DFT results

hybrid DFT (HSE06) run on BaNi₂P₂ (I4/mmm), after r2SCAN structural relaxation finished: Fermi velocity averaged over the Fermi surface = 6.61 ×10⁵ m/s
rev-vdW-DF2 run on reaction OH* → H* + O* on Co/Si-terminated CoSi(100) precovered with 15.4 Si per nm², slab area 1.17 × 10⁻¹⁴ cm² per cell (remark: not checked against measurements; the surface itself rearranges; the layer rearranges into a higher form than its reference, and a lower one may exist) finished: ΔE_rxn (species adsorbed separately) = -0.58 eV
r²SCAN+rVV10 run on clean Co(0001), full inhibitor layer of ethanol (bound by EtOH → C2H5O* + ½ H2), 1.47 nm² surface unit cell, packing density 5.4 molecules/nm² (remark: this method missed its lab check on layers' densities and losses) finished: mean reaction energy per molecule = -0.95 eV, reaction energy for refilling the vacancy left by the most weakly bound molecule = -0.67 eV
HSE06-D3//r²SCAN+rVV10 run on AsH₃ adsorbed on bare bixbyite-structured Y₂O₃(111), molecularly adsorbed at 0.52 per nm² (remark: not checked against measurements; at best metastable, as a reacted form is lower in r2SCAN+rVV10) finished: E_ads (negative for stable adsorption) = -0.70 eV
r²SCAN-D4//ωB97X-D3(BJ) run on gas-phase dissociative ionization e⁻ + TiCpCl → TiCp⁺ + Cl + 2 e⁻ (remark: not checked against measurements) finished: thermochemical reaction threshold ΔE(0 K) = 11.05 eV
DD-PBE0 on HSE06 geometries run on 4H-SiC (P63mc), vacancy of Si next to interstitial F, 4H polytype, charge 0, spin 3/2, on the hexagonal site of Si, about Cs symmetry, nucleus: Si with 4 C at 1.83 to 1.90 Å, 1.83 Å from the atom with the most spin, mean of 4 alike (remark: a state with opposed spins is lower; not HSE06's ground state) finished: site spin magnetisation (Voronoi-cell integration) = 0.015 electrons
r²SCAN+rVV10 run on a-Si₂N₂O, reaction Si-N + HF → Si-F + H-N of one molecule with one Si-N bond, product of the attack on Si with 3 N and 1 O neighbours, at one 1.63 Å bond chosen for a low-lying transition state, the departing N joined to 2 Si at 126° to the bond (remark: a learned potential made the glass; the molecule splits at another bond first; the attacked bond doesn't fully break) finished: net charge on the attacked Si by Bader partitioning = 3.18 e, Bader charge q(N) of the leaving atom = -1.96 e, Bader charge of the molecule-derived F = -0.88 e, partial charge (Bader) on the transferred H = 0.42 e
DFT (r2SCAN) run on low quartz (silica), Pb dopant on a Si site (Pb_{Si}), charge 0, atom: O with 1 Si at 1.62 Å and 1 Pb at 2.01 Å, 2.0 Å from the defect finished: net Bader charge on O in the ground state = -1.33 e, change in O Bader charge relative to the perfect crystal = 0.29 e
rev-vdW-DF2 run on H on Se's site in free-standing monolayer 2H-MoSe2 (remark: not checked against measurements) finished: neutral defect formation energy referenced to H₂ gas and solid Se = 2.34 eV
LAK on r²SCAN geometries run on amorphous oxide with a metal composition of In:Ga:Zn = 2:1:3, O atom (bonded to 1 In, 1 Ga and 1 Zn; 3.82 Å from the defect) at an O vacancy (charge 0; the missing O was bonded to 1 In and 2 Zn; nearest metals In at 1.2 Å, Zn at 2.3 Å, Zn at 2.4 Å, In at 3.0 Å and Zn at 3.1 Å) (remark: such values missed their lab check; a learned potential made the glass; includes a lasting rearrangement of the glass) finished: electric quadrupole coupling constant C_Q of the O-17 nucleus = 4.47 MHz
r²SCAN+rVV10 on r²SCAN geometries run on an extra Y atom in hydrogenated amorphous silicon nitride (SiN:H) with 20% H, charge +1, Fermi level at mid-gap, mean over cells' lowest sites (remark: not checked against measurements; the glass is a bond-switching model) finished: solution energy referenced to bulk Y = -2.48 eV, formation energy with μ_Y set to the energy of an isolated Y atom = -6.82 eV
transition-state theory on rev-vdW-DF2//r²SCAN+rVV10 run on amorphous Al2O3 with 7.2 OH per nm², isopropoxodimethylaluminium adsorbed on a full inhibitor layer of bis(dimethylamino)dimethylsilane (bound by SiMe2(NMe2)2 + H* → SiC4H12N* + C2H7N; 1.8 per nm²), 1.11 nm² cell, gas at 10 Pa (remark: not checked against measurements; one patch of a glass that a learned potential made; the slab has a lower form; with estimated vibrations) finished: base-10 logarithm of the equilibrium fractional coverage of the intact adsorbate at 250 °C, without reactions = -1.1
r²SCAN-D4/SMD//B3LYP-D4 run on the aqueous cleavage of the Si-H bond of SiH(SiH3)2-H (a cluster model of silicon) by water, no further explicit waters, etchant at 1 mol/L, direct path with no adduct (remark: this method missed its lab check; the change with temperature is unreliable) finished: log10 of the pseudo-first-order Eyring rate constant per bond in s⁻¹ at 80 °C in pure water = -12.7, log10 of the pseudo-first-order Eyring rate constant per bond in s⁻¹ at 160 °C in pure water = -8.8
PBEsol ΔSCF on r²SCAN+rVV10 geometries run on Ru(0001) with 1 ML of H in fcc sites, C atom (in C4HF6; bonded to 3 F and C) of reacted hexafluorobutadiene (turned into C4HF6 (with H from the slab, on Ru)), adsorbed at a surface density of 0.99 × 10¹⁴ per cm² (remark: its lab check passed, but had no case like this; other products may be lower) finished: C 1s core-electron binding energy (CEBE) from EF on a scale anchored to one measured line = 291.05 eV
optB88-vdW//rev-vdW-DF2 run on surface reaction BH_ad → B_ad + H_ad on Mo(110) in the presence of 10.7 preadsorbed F per nm², slab area 1.12 × 10⁻¹⁴ cm² per cell (remark: not checked against measurements; the layer rearranges into a higher form than its reference, and a lower one may exist; the layer has a lower arrangement that the search missed) finished: ΔE_rxn (species adsorbed separately) = 0.25 eV
HSE06 ΔSCF run on HfO₂ on (0001)-oriented GaN, mean line of the regular O atoms inside the amorphous HfO2 in a stack (remark: one small model of the interface) finished: O 1s core-level energy below the GaN valence band maximum, with one-point calibration to experiment = 528.29 eV
ωB97X-D3(BJ) run on gaseous GeH(NH2)2⁺, singlet, cation of: diamidohydridogermanium finished: Hirshfeld charge of the germanium atom = 0.75 e, Hirshfeld charge on the terminal H atom bonded to the central Ge = 0.05 e, Hirshfeld partial charge of each amido group = 0.10 e
DFT-PBEsol run on ZnO (wurtzite), Mg content 8.33% of cation sites, zero stress, single Zn₄₄Mg₄O₄₈ SQS, homogeneous polarization switching via the nonpolar h-BN-like phase (remark: not checked against measurements) finished: transition-state energy for polarization switching, relative to the initial polar state = 105.7 meV per formula unit, relative energy of the reversed state (initial state = 0, dopants not redistributed) = 0.0 meV per formula unit
PBE0-D3(BJ)//ωB97X-D3(BJ) run on the gas-phase dissociative ionization e⁻ + SnHI3 → SnHI2 + I⁺ + 2 e⁻ (remark: not checked against measurements) finished: thermochemical reaction threshold ΔE(0 K) = 12.84 eV
r²SCAN-D4//ωB97X-D3(BJ) run on the gas-phase dissociative electron attachment e⁻ + PCl2(NHtBu) → PCl(NHtBu) + Cl⁻ (remark: not checked against measurements) finished: thermochemical reaction threshold ΔE(0 K) = -0.15 eV
DFT (r2SCAN) run on twin boundary on the (22-43) plane of WC-type TaN (remark: not checked against measurements) finished: grain-boundary energy γGB = 3.345 J/m2, V_exc per unit area = 0.80 Å
ωB97M-V/SMD//B3LYP-D4 run on intermediate in the aqueous oxidation of the Si-H bond of SiH-H on an edge of a ten-atom cage cut from silicon and capped with H, as on a (100) face (a cluster model of silicon) by peracetic acid, 3 further explicit waters, etchant at 1 mol/L, multistep oxidation; at this point: adduct finished: WBI of the Si–H bond to the leaving group = 0.91, IAO atomic charge at the Si centre = 0.47 e, IAO charge q(H) of the leaving atom = -0.15 e, Wiberg bond index of the newly formed Si–O bond = 0.29
r²SCAN with HSE06 band edges run on tetragonal PTO (P4mm), Si dopant on a Pb site (Si_{Pb}), chemical potentials referenced to the elemental phases (remark: not checked against measurements) finished: E_form (EF at midgap) = -1.36 eV, most stable charge state with the Fermi level at midgap = 2 e
r²SCAN-D4//ωB97X-D3(BJ) run on gas-phase dissociative ionization e⁻ + SiH2Et → SiHEt⁺ + H + 2 e⁻ (remark: not checked against measurements) finished: thermochemical reaction threshold ΔE(0 K) = 10.88 eV
DFT (r2SCAN) run on baddeleyite-type hafnia, Mn dopant on a Hf site (Mn_{Hf}), N↑ − N↓ equivalent to 3 μB at q = 0 and 4 μB at q = -1 (remark: the host also self-traps holes; such energies were too low in their lab check) finished: classical (Franck-Condon) emission energy for radiative hole capture at charge -1 = 0.66 eV, vertical optical ionization energy, hole to the valence band, initial charge state 0 = 3.00 eV
HSE06 on r²SCAN geometries run on amorphous oxide with a metal composition of In:Ga:Zn = 2:3:1, O atom (bonded to 2 Ga and 1 Zn; 3.34 Å from the defect) at an O vacancy holding one H (charge +1; as H on metal; the missing O was bonded to 1 In, 2 Ga and 1 Zn; nearest metals Ga at 2.0 Å, Ga at 2.2 Å, Zn at 2.2 Å, In at 2.6 Å and Ga at 2.9 Å) (remark: such values missed their lab check; a learned potential made the glass; includes a lasting rearrangement of the glass) finished: electric quadrupole coupling constant C_Q of the O-17 nucleus = 5.22 MHz
LAK ΔSCF on r²SCAN geometries run on amorphous In-Ga-Zn oxide (In:Ga:Zn = 2:1:2), O atom (of a hydroxyl; neighbours Ga at 1.90 Å (which has 4 O), Zn at 2.06 Å (4 O), Zn at 2.24 Å (5 O); H at 1.008 Å; 1.01 Å from the defect) at interstitial H (charge -1; as a hydroxyl; nearest metals Zn at 2.3 Å, Ga at 2.5 Å, Ga at 2.5 Å, Zn at 2.6 Å and Zn at 2.8 Å) (remark: a learned potential made the glass; metals trap two of the electrons, and in HSE06 such forms are almost never as stable as charge +1; without the cell's charged background, about 0.2 eV higher per unit of positive charge) finished: O 1s binding energy relative to the average for oxygen in the defect-free film = 1.42 eV
transition-state theory with Eckart tunneling on r²SCAN-D4//ωB97X-D3(BJ) run on the gas-phase abstraction MoH2Cp2 + CH3 → MoHCp2 + CH4 (remark: not checked against measurements) finished: log10 rate constant (cm3 molecule-1 s-1, 100 °C, high-P limit) = -12.5, log10 rate constant (cm3 molecule-1 s-1, 200 °C, high-P limit) = -12.4, log10 rate constant (cm3 molecule-1 s-1, 300 °C, high-P limit) = -12.3, log10 rate constant (cm3 molecule-1 s-1, 400 °C, high-P limit) = -12.2
r²SCAN ΔSCF on r²SCAN+rVV10 geometries run on β-Si3N4(0001) with 6.0 Cl and 6.0 NH per nm², surface Si atom (bonded to 3 N and Cl; 1.8 Å below the surface's top heavy atom; one of 9 alike) (remark: its lab check passed, but had no case like this) finished: Si 2p3/2 BE (vs. E_vac, one-point calibration to experiment) = 107.34 eV, silicon 2p3/2 core-electron binding energy shift (ΔCEBE) from the same level in the substrate = 0.43 eV, initial-state Si 2p3/2 chemical shift referenced to the substrate signal = 0.33 eV, ΔBE_final(Si 2p3/2) vs. substrate peak = 0.10 eV
ωB97M-V//ωB97X-D3(BJ) run on the gas-phase dissociation C2HF5⁺ → CF3⁺ + CHF2, parent molecule: pentafluoroethane (remark: not checked against measurements) finished: reaction energy for dissociation at 0 K = 1.16 eV
r²SCAN+rVV10 with PBEsol's Born charges and ε∞ run on Sr₃Zr₂O₇ (Ruddlesden-Popper), (001) film at +2% biaxial strain, space group Cmc21, the ideal Ruddlesden-Popper cell's axes a ≤ b, single domain at 0 K and fixed strain (remark: not checked against measurements; the cell is polar, so this may be a frozen ferroelectric's response) finished: smallest principal value of the zero-frequency dielectric tensor = 17.1, middle principal value of the diagonalised static permittivity tensor = 30.5, largest principal component of the total (electronic + ionic) static dielectric tensor = 50.9
scalar-relativistic LDA run on palladium–tungsten neutral-atom pair in isolation, zero of energy at infinitely separated atoms, lowest electronic state obtained (remark: not checked against measurements) finished: interaction energy at a separation of 0.9 Å = 388.8 eV, interaction energy at a separation of 1 Å = 232.9 eV